Calculated properties

* isolated Ti adatom at a close-packed step edge of Rh(100): transition-state theory on RPBE with PBEsol's prefactor (remark: the same calculation in r2SCAN+rVV10 missed its lab check on barriers) step-down hop rate per path at 25 °C 1.7e-08 s⁻¹, step-down hop rate per path at 100 °C 0.00019 s⁻¹, step-down hop rate per path at 250 °C 7.8 s⁻¹, step-down hop rate per path at 400 °C 2800 s⁻¹
* single Pt adatom at a triangular-microfacet step edge (B step) on the (0001) face of Hf: transition-state theory on r2SCAN+rVV10 with PBEsol's prefactor (remark: this method missed its lab check on barriers; the slab's magnetism may be an artefact) step-down hop rate per path at 25 °C 1.4e-14 s⁻¹, step-down hop rate per path at 100 °C 2.5e-09 s⁻¹, step-down hop rate per path at 250 °C 0.0026 s⁻¹, step-down hop rate per path at 400 °C 5.5 s⁻¹